Calculated properties

elementary step CH2CCHCH* + O* → CH2CCHC* + OH* on Ir(111) by harmonic transition-state theory on r2SCAN+rVV10//rev-vdW-DF2 (remark: the same calculation in rev-vdW-DF2 missed its lab check on barriers) => log10 of the site-normalized forward rate constant in s⁻¹ at unit coverages, 200 °C -1.0, log10 of the site-normalized forward rate constant in s⁻¹ at unit coverages, 300 °C 1.5, log10 of the site-normalized forward rate constant in s⁻¹ at unit coverages, 400 °C 3.3, log10 of the reverse rate coefficient in s⁻¹ per surface site at 300 °C, for unit coverages of the reacting species 3.6
the reaction Mo(acac)2* → Mo(acac)* + acac* on Mo(321), acac: acetylacetonate by harmonic transition-state theory on r2SCAN+rVV10//rev-vdW-DF2 (remark: the same calculation in rev-vdW-DF2 missed its lab check on barriers; an earlier saddle may be higher) => log10(k_1/s⁻¹), forward step, T = 200 °C 10.4, log10(k_1/s⁻¹), forward step, T = 300 °C 11.2, log10(k_1/s⁻¹), forward step, T = 400 °C 11.7, log10 of the reverse rate coefficient in s⁻¹ per surface site at 300 °C, for unit coverages of the reacting species 2.4
elementary step CH3N(CH2)NH2* + O* → CH3N(CH)NH2* + OH* on Ru(0001) by harmonic transition-state theory on optB88-vdW//rev-vdW-DF2 (remark: the same calculation in rev-vdW-DF2 missed its lab check on barriers) => log10 of the site-normalized forward rate constant in s⁻¹ at unit coverages, 200 °C -2.7, log10 of the site-normalized forward rate constant in s⁻¹ at unit coverages, 300 °C 0.1, log10 of the site-normalized forward rate constant in s⁻¹ at unit coverages, 400 °C 2.1, log10 of the reverse rate coefficient in s⁻¹ per surface site at 300 °C, for unit coverages of the reacting species 4.6
acac(ads) + NH3(ads) → Hacac(ads) + NH2(ads) on Rh(211), Hacac: acetylacetone (enol), acac: acetylacetonate by harmonic transition-state theory on RPBE//rev-vdW-DF2 (remark: a lower minimum lies just before the saddle) => log10 of the site-normalized forward rate constant in s⁻¹ at unit coverages, 200 °C 1.5, log10 of the site-normalized forward rate constant in s⁻¹ at unit coverages, 300 °C 3.2, log10 of the site-normalized forward rate constant in s⁻¹ at unit coverages, 400 °C 4.4